1. ZnPd6Sr2B (space group R-3m, rhombohedral): DFT-r2SCAN Sr 4d partial density of states at the Fermi level per eV per Sr atom 0.24, Pd 4d partial density of states at the Fermi level per eV per Pd atom 0.13, Zn 3d partial density of states at the Fermi level per eV per Zn atom 0.008, B 2p partial density of states at the Fermi level per eV per B atom 0.47
2. Pt4Sr2LiSi3 (space group P-4m2, tetragonal): DFT-r2SCAN intraband plasma frequency 4.23 eV, Fermi-surface rms average of vF 5.05 ×10⁵ m/s, ρλ 14.8 ×10⁻¹⁶ Ω m², minimum plasma energy ħω_p 3.26 eV, maximum Drude plasma frequency 4.64 eV, ρλ along the most favorable axis 12.1 ×10⁻¹⁶ Ω m²
3. SnPt3La2 (space group P63/mmc, hexagonal): DFT-r2SCAN imaginary dielectric function ε2 (interband only) at 0.5 eV 37, imaginary dielectric function ε2 (interband only) at 0.75 eV 28, imaginary dielectric function ε2 (interband only) at 1 eV 27, imaginary dielectric function ε2 (interband only) at 1.25 eV 20, imaginary dielectric function ε2 (interband only) at 1.5 eV 32, imaginary dielectric function ε2 (interband only) at 2 eV 20
4. MgNa2GeO4 (space group Pc, monoclinic): DFT-r2SCAN bulk modulus B 74 GPa
5. Ni2TlS3 (space group P-3m1, trigonal): DFT-r2SCAN in-plane (ab) hole effective mass 0.54 m0, hole effective mass along [001] 0.40 m0
6. TaEu2CeO6 (space group P21/c, monoclinic): DFT-HSE06 calculated direct band gap 2.15 eV
7. Pt7VGe2 (space group I4/mmm, tetragonal): DFT-r2SCAN G 70.7 GPa, Young's modulus of elasticity 191 GPa, Poisson ratio 0.35, ρ 16.3 g/cm^3, bulk modulus (K) 211 GPa, Ranganathan–Ostoja-Starzewski anisotropy index 0.85
8. SnHoRbTe3 (space group P21/m, monoclinic): r2SCAN+rVV10 energy offset between the first and second valence bands 0.33 eV
9. Na2CaVO9P2 (space group Pnma, orthorhombic): r2SCAN+U valence band effective density of states Nv at 300 K 9.4e+20 cm⁻³, VB1–VB2 splitting in the spin channel of the VBM 0.00 eV, separation of the valence-band edges of the two spin channels 1.09 eV
10. RhSrTeO6 (space group P312, trigonal): DFT-r2SCAN tellurium electric field gradient (Vzz) 9.11 ×10²¹ V/m², Te-site field-gradient asymmetry parameter 0.17, oxygen electric field gradient (Vzz) -11.5 ×10²¹ V/m², O-site field-gradient asymmetry parameter 0.74, magnitude of the O quadrupole coupling constant 7.13 MHz, highest nuclear quadrupole resonance frequency of oxygen 1.97 MHz
11. CuTmAs2 (space group P4/nmm, tetragonal): DFT-r2SCAN wavelength of the reflectance dip 460 nm, reflectance at the dip 37 %
12. Hf4GaSi3 (space group Pmm2): DFT-r2SCAN cell volume per atom 17.2 Å³/atom